Task: estimate the r²SCAN result for AlZn8Pt6 [No. 148].
Answer: interband ε_2 at 3 eV 8.8 and interband ε_2 at 5 eV 5.2

Task: estimate the r²SCAN result for Ag9LaCa2 [No. 166].
Answer: interband ε_2 at 0.5 eV 124, interband ε_2 at 0.75 eV 73, interband ε_2 at 1 eV 36, interband ε_2 at 1.25 eV 19, interband ε_2 at 1.5 eV 13 and interband ε_2 at 2 eV 7.6

Task: estimate the r²SCAN result for Y4Ru3Rh [P4/mmm].
Answer: interband ε_2 at 3 eV 9.4 and interband ε_2 at 5 eV 10

Task: estimate the r2SCAN+rVV10 result for BaPdPtSb2 [I4/mmm].
Answer: interband ε_2 at 3 eV 8.7 and interband ε_2 at 5 eV 6.7

Task: estimate the r²SCAN result for Co4Rh3 [I4/mmm].
Answer: interband ε_2 at 0.5 eV 98, interband ε_2 at 0.75 eV 59, interband ε_2 at 1 eV 52, interband ε_2 at 1.25 eV 40, interband ε_2 at 1.5 eV 35 and interband ε_2 at 2 eV 25

Q: What does r²SCAN give for MoCrSi4 [P4/mmm]?
A: The interband ε_2 at 0.5 eV is 2.9, the interband ε_2 at 0.75 eV is 5.0, the interband ε_2 at 1 eV is 7.6, the interband ε_2 at 1.25 eV is 7.3, the interband ε_2 at 1.5 eV is 8.1 and the interband ε_2 at 2 eV is 8.9.

Task: estimate the r²SCAN result for Pd4Sc5Ge6 [No. 71].
Answer: interband ε_2 at 0.5 eV 33, interband ε_2 at 0.75 eV 29, interband ε_2 at 1 eV 20, interband ε_2 at 1.25 eV 18, interband ε_2 at 1.5 eV 20 and interband ε_2 at 2 eV 22

Task: estimate the r²SCAN result for Mo5NbTa6 [No. 65].
Answer: interband ε_2 at 0.5 eV 69, interband ε_2 at 0.75 eV 34, interband ε_2 at 1 eV 25, interband ε_2 at 1.25 eV 24, interband ε_2 at 1.5 eV 22 and interband ε_2 at 2 eV 16

Q: What does r²SCAN give for AgRu2Zr3 [No. 123]?
A: The interband ε_2 at 0.5 eV is 41, the interband ε_2 at 0.75 eV is 36, the interband ε_2 at 1 eV is 47, the interband ε_2 at 1.25 eV is 36, the interband ε_2 at 1.5 eV is 28 and the interband ε_2 at 2 eV is 20.

Q: What does r²SCAN give for RuCo4Mn5 [No. 123]?
A: The interband ε_2 at 3 eV is 24 and the interband ε_2 at 5 eV is 7.1.

Q: What does r²SCAN give for Tl3Ac2Ba [No. 123]?
A: The interband ε_2 at 3 eV is 6.3 and the interband ε_2 at 5 eV is 4.0.

Task: estimate the r²SCAN result for Au4CuSc5 [No. 123].
Answer: interband ε_2 at 3 eV 7.3 and interband ε_2 at 5 eV 8.1